Calculated properties

With PBEsol, we obtain for the band of the antisymmetric deformation of CH3 bonded to O (4 modes per cell) at the reacting site after the step O-H* + Si(nPr)(OMe)3 → O-Si(nPr)(OMe)2* + MeOH on OH-terminated amorphous SiO2 (4.1 OH nm⁻²) (1.5 nm² surface cell) (remark: such values missed their lab check in r2SCAN+rVV10; one small patch, and a learned potential made the glass; the product may have lower forms) an ω_harm (intensity-weighted mean) of 1430 cm⁻¹.

Calculations on slip by 1/2[1-10] on the (111) plane in CdTe (#216) (shuffle set, 2% biaxial compressive strain in the slip plane) with PBEsol on r2SCAN geometries (remark: not checked against measurements) yield a γ_usf with in-plane atomic positions held fixed and relaxation along the plane normal of 417 mJ/m².

With rev-vdW-DF2, we obtain for BHBr2(ads) → BHBr(ads) + Br(ads) on the Mo(110) surface (remark: this method missed its lab check; the saddle is mainly another motion than the bond's breaking) a reaction barrier measured from the adsorbed reactant of 0.01 eV and an apparent activation energy relative to the gas-phase reactant of -2.77 eV.

With ωB97M(2)//PBE0-D3(BJ), we obtain for the gas-phase reaction ScCp2(CF3) → ScCp2 + CF3 (remark: not checked against measurements) a bond dissociation enthalpy (BDE) at 298 K of 338.2 kJ mol⁻¹.

Calculations on a perovskite cell of 8 SrTiO3 units with 4 of its strontium atoms replaced by calcium (one quasi-random cell, (001) film clamped to the lattice of LaNiO3, space group Pm, pseudocubic axes a ≤ b, single domain at 0 K and fixed strain) with r2SCAN+rVV10 with PBEsol's Born charges and ε∞ (remark: this method missed its lab check; the perovskite cell's tilts and polarity may come from its cation order; for one orientation of the dopants; the cell is polar, so this may be a frozen ferroelectric's response; omits the quantum motion that keeps real SrTiO3 non-polar) yield an effective out-of-plane k value over ±1 MV/cm of 61.1, a P_ind normal to the film (E = 1 MV/cm, stiffer sense) of 4.24 μC/cm2 and a stored energy density U (E = 1 MV/cm, out of plane, stiffer polarity) of 2.05 J/cm³.

Calculations on an In atom (bonded to 6 O; 3.70 Å from the defect) at an O vacancy (charge 0; the missing O was bonded to 2 In, 1 Ga and 1 Zn; nearest metals Zn at 1.7 Å, Ga at 1.7 Å, In at 2.6 Å, In at 3.0 Å and In at 3.7 Å) in amorphous In-Ga-Zn-O (In:Ga:Zn = 3:2:1) with LAK on r2SCAN geometries (remark: such values missed their lab check, which had only other elements; a learned potential made the glass) yield a ¹¹⁵In nuclear quadrupole coupling constant (C_Q) of 195 MHz.

Calculations on a two-atom system of uncharged Sc and Cr in free space (lowest state found, head-on (180° c.m. scattering), c.m. energies) with scalar-relativistic MP2 (remark: not checked against measurements) yield an apsis of the collision at 100 eV of 0.897 angstrom, an apsis of the collision at 300 eV of 0.692 angstrom, an apsis of the collision at 1000 eV of 0.4946 angstrom and an apsis of the collision at 3000 eV of 0.331 angstrom.

With rev-vdW-DF2, we obtain for solid Bi(OtBu)3 (molecules packed in space group P63, Z(primitive) = 6) (remark: this method missed its lab check on differences between like compounds; melting and decomposition are ignored; this method overstates metal-organics' vapor pressures, on average over tenfold; this functional's sublimation energies depend on the pseudopotentials) a log10 VP (Pa, 25 °C) of -2.5, a log10 VP (Pa, 75 °C) of 0.4, a log10 VP (Pa, 125 °C) of 2.6, a log10 VP (Pa, 175 °C) of 4.2 and a T_sub at a vapor pressure of 1 Torr of 386 K.

Calculations on bond scission in a free Hf(NH2)2 molecule to form Hf(NH2) and NH2 with PBE0-D3(BJ)//ωB97X-D3(BJ) (remark: not checked against measurements; the spin-orbit correction may lower a closed shell slightly too much) yield a D_0 of 4.35 eV.

Calculations on the gas-phase reaction SiCl3(CH2CH2CH3) + Si(O)(OSiH3)3 → SiCl3(CHCH2CH3) + Si(OH)(OSiH3)3 (second reactant: a molecular model of a non-bridging oxygen, which is an Si-O radical; surface modeled: silica) with transition-state theory with Eckart tunneling on r2SCAN-D4//ωB97X-D3(BJ) (remark: not checked against measurements; overstated, as the saddle lies below the reactants) yield a log10(k∞/cm³ molecule⁻¹ s⁻¹) at 100 °C of -12.2, a log10(k∞/cm³ molecule⁻¹ s⁻¹) at 200 °C of -13.3, a log10(k∞/cm³ molecule⁻¹ s⁻¹) at 300 °C of -14.0 and a log10(k∞/cm³ molecule⁻¹ s⁻¹) at 400 °C of -14.4.

With r2SCAN, we obtain for an Cu adatom on the (311) surface of fcc Cu (larger supercell (165 sites), unreconstructed surface) (remark: this method missed its lab check) a migration energy along [0-11] of 0.35 eV and a diffusion barrier Em perpendicular to [0-11] of 0.97 eV.

Calculations on an In atom (bonded to 6 O; 3.59 Å from the defect) at interstitial H (charge -1; as H on metal; nearest metals Zn at 1.7 Å, In at 1.9 Å, Zn at 2.4 Å, In at 3.1 Å and Ga at 3.5 Å) in amorphous InGaZnO4 with HSE06 on r2SCAN geometries (remark: such values missed their lab check, which had only other elements; a learned potential made the glass; usually not the lowest form at this charge) yield a ¹¹⁵In nuclear quadrupole coupling constant (C_Q) of -151 MHz.

Calculations on MoOBr2/MoSi2(110) (tetragonal phase, Mo/Si-terminated) with r2SCAN+rVV10//rev-vdW-DF2 (remark: the same calculation in rev-vdW-DF2 missed its lab check on binding energies) yield a harmonic Gibbs free energy of adsorption at 10 Pa and 200 °C of -3.30 eV, a harmonic Gibbs free energy of adsorption at 10 Pa and 300 °C of -2.98 eV and a harmonic Gibbs free energy of adsorption at 10 Pa and 400 °C of -2.67 eV.

Calculations on the reaction CHOH* → CH* + OH* on N-terminated ε-TaN(10-11) with harmonic transition-state theory on optB88-vdW//rev-vdW-DF2 (remark: the same calculation in rev-vdW-DF2 missed its lab check on barriers) yield a log10 of the forward rate coefficient in s⁻¹ at 200 °C of 13.0, a log10 of the forward rate coefficient in s⁻¹ at 300 °C of 13.1, a log10 of the forward rate coefficient in s⁻¹ at 400 °C of 13.1 and a log10 of the reverse rate constant in s⁻¹ at 300 °C, per site at unit coverages of -8.0.

With r2SCAN, we obtain for a-InGaZnO (In:Ga:Zn = 2:1:3) with one O atom replaced by F (O site, pre-defect bonds 1.88/1.92 Å to Zn and 2.04 Å to In, EF = EC, vs. ½F2 and ½O2) (remark: a learned potential made the glass; not checked against measurements; one site in one model) a ΔEf (charge +1) of -1.25 eV.

With HSE06 on r2SCAN geometries, we obtain for an O atom (bonded to 2 In and 1 Ga; to 3 In and 1 Ga without the defect; 2.87 Å from the defect) at an O vacancy (charge +2; the missing O was bonded to 1 In and 2 Ga; nearest metals Ga at 2.1 Å, In at 2.4 Å, Ga at 2.6 Å, In at 3.3 Å and In at 3.3 Å) in a-In-Ga-O (cation ratio In:Ga = 2:1) (remark: such values missed their lab check; a learned potential made the glass) a ¹⁷O QCC (C_Q) of -3.56 MHz.

With transition-state theory on rev-vdW-DF2//r2SCAN+rVV10 (no better than guessing on published processes), we obtain for the initial uptake of HfCl4 after the inhibitor pyrrole (100 Pa; a full layer wherever it stays) on clean W(110) vs. amorphous SiO2 with 4.1 OH/nm² (precursor partial pressure 10 Pa) (remark: this method missed its lab check on sticking probabilities; first steps on ideal surfaces, not a film's selectivity; one patch of a glass that a learned potential made; the slab has a lower form; this approach missed its lab check on selectivity; uptake on SiO2 is rough; uptake on W(110) may be too low) a log10 of the relative uptake rate on W(110) versus SiO2 at 150 °C of -13.7, a log10 of the relative uptake rate on W(110) versus SiO2 at 250 °C of -11.7 and a log10 of the relative uptake rate on W(110) versus SiO2 at 350 °C of -10.0.

With PBE0-D3(BJ)//ωB97X-D3(BJ), we obtain for the gas-phase dissociative ionization e⁻ + CoCp(CO)(NH3) → Co(CO)(NH3)⁺ + Cp + 2 e⁻ (remark: not checked against measurements; a ground state's spin is unsure) a thermochemical threshold at 0 K of 8.64 eV.

With rev-vdW-DF2, we obtain for CH3C(NH)NH2 adsorbed on Co(0001) (remark: this method missed its lab check) a chemisorption or physisorption energy (negative if bound) of -1.53 eV and a ΔEf (vs. CH4(g), NH3(g), H2(g)) of 1.27 eV.

Calculations on the gas-phase reaction Ru(chd)(CO)2 + Si(NH2)4 → RuH(NHSi(NH2)3)(chd)(CO)2 (second reactant: a molecular model of an amino group; surface modeled: silicon nitride; chd: 1,3-cyclohexadiene) with ωB97M-V//ωB97X-D3(BJ) yield a quantum tunnelling correction factor at 100 °C from the Eckart model for the highest transition state of 2.1, a quantum tunnelling correction factor at 200 °C from the Eckart model for the highest transition state of 1.6, a quantum tunnelling correction factor at 300 °C from the Eckart model for the highest transition state of 1.4 and a quantum tunnelling correction factor at 400 °C from the Eckart model for the highest transition state of 1.2.

Calculations on Ru at the Σ5 (210)[001] symmetric tilt grain boundary in fcc Rh (substituting for Rh, 6.19 solute atoms per nm²) with PBEsol + Landauer transport (remark: the same calculation in r2SCAN missed its lab check on pure metals' clean boundaries; may not be converged) yield a solute contribution to the specific grain boundary resistance of 0.125 fΩ m², an AR of 0.442 fΩ m², an average reflection probability R of 50.9 % and a Landauer conductance per unit area of 1.150 ×10¹⁵ S/m².

With HISS, we obtain for an O vacancy with 2 N in place of 2 O beside it near the interface of amorphous Al2O3 on amorphous InGaZnO4 (0.4 Å into the amorphous Al2O3 from interface 2) (remark: one site in one model; a metastable level in HSE06; the defect moves or rebonds away from this site; includes a wider rearrangement of the stack; an unsure charge correction; the same calculation in HSE06 missed its lab check) a (+2/+1) charge transition level above the VBM of amorphous InGaZnO4 of 3.40 eV.

With r2SCAN, we obtain for 1T-RhTe2 (r2SCAN-relaxed structure) (remark: without dispersion, so weakly bound layers or chains may lie too far apart) a (ρ₀λ)_a, constant mean free path of 11.6 ×10⁻¹⁶ Ω m², a ρ₀λ product along c (constant mean free path approximation) of 22.4 ×10⁻¹⁶ Ω m² and a ρ·λ (constant-MFP model, with ρ taken as 3/Tr σ) of 13.9 ×10⁻¹⁶ Ω m².

Calculations on the gas-phase oxidative-addition TS for Ni(CO)3 + Si2H6 → Ni(SiH3)2(CO)3 (reaction path with spin multiplicity 1) with ωB97X-D3(BJ) yield a magnitude of the imaginary wavenumber of 196 cm⁻¹ and a sum of Hirshfeld atomic charges Σq over the fragment from reactant 1 of 0.00 e.

Calculations on monoclinic (P21/c) HfO2 with Al on 12.5% of the cation sites and compensating vacancies on 3.12% of the O sites, with the dopants clustered on neighbouring sites (Hf28Al4O62 cell at its equilibrium lattice parameters) with r2SCAN (remark: not checked against measurements) yield a one third of the trace of the optical dielectric tensor of 4.36.

With ωB97M-V/SMD//B3LYP-D4, we obtain for the second activated complex in the rupture of the Si–N bond of SiF3–NHSiH3 (a cluster mimicking silicon nitride) by HF2⁻ in aqueous medium (3 further explicit waters, etchant at 1 mol/L, associative path; at this point: H transfer) a bond order (Wiberg) of the Si–N linkage to the departing fragment of 0.62, a central Si atomic charge (IAO) of 2.03 e and an intrinsic atomic orbital (IAO) charge of the departing nitrogen of -1.07 e.

With r2SCAN, we obtain for Br on As's site in zinc-blende GaAs (F-43m) (charge +2) a distance between Br and its 4 nearest Ga neighbours of 2.79 angstrom and a stretching force constant between bromine and each of its 4 nearest gallium atoms of 0.1 eV/Å².

Calculations on the fcc Cu(111) / D022 Al3Hf(112) junction (stack order bottom → top, 15:3 coincidence-lattice match, strained by at most 3%, twist angle 11° between consecutive crystals' close-packed rows) with r2SCAN + Landauer transport (remark: this method missed its lab check on sharp joins of pure metals; an idealized interface) yield an AR of 1.37 fΩ m², a mean probability of electron backscattering into the lower Cu for incidence from that side of 68.5 %, a mean interface reflection probability for electrons from the upper Al3Hf of 27.8 % and a Landauer conductance per unit area of 0.3508 ×10¹⁵ S/m².

With r2SCAN, we obtain for Ti monovacancy in a-Ti38B25N37 (averaged over sites) (remark: not checked against measurements; a learned potential made the glass; sites were chosen for an easy hop of the host's atom) a formation energy referenced to bulk Ti of 3.17 eV.

Calculations on a Ruddlesden-Popper Sr3Ti2O7 supercell (2 f.u.) containing 2 K on the Sr sublattice and 2 Ta on the Ti sublattice (lowest arrangement found, stress-free, space group C2, the ideal Ruddlesden-Popper cell's axes a ≤ b) with LDA (remark: not checked against measurements) yield a cell length a of 3.872 angstrom, a b-axis length of 3.872 angstrom, a lattice parameter c of 20.739 angstrom, a volume per f.u. of 155.46 Å3 and an average bond angle at anions shared by neighboring octahedra of 165.9 degrees.

With HISS, we obtain for one Cl atom replacing one O atom in amorphous Ga-Zn oxide (Ga:Zn atomic ratio 1:1) (in place of an O atom that had two Ga neighbors at 1.83 and 1.84 Å and one Zn neighbor at 1.98 Å) (remark: a learned potential made the glass; not checked against measurements; one site in one model) an energy change on filling the oxygen vacancy from ½Cl2 (charge 0 before and +1 after, Fermi level at the conduction band edge, negative if favourable) of -1.05 eV and an energy change on filling the oxygen vacancy from ½Cl2 (charge +2 before and +1 after, Fermi level at the conduction band edge, negative if favourable) of -3.82 eV.

With ωB97M-V//ωB97X-D3(BJ), we obtain for gaseous SiCl(NEt2) (name: chloro(diethylamido)silicon) (remark: not checked against measurements) an electron affinity (adiabatic) of 0.12 eV.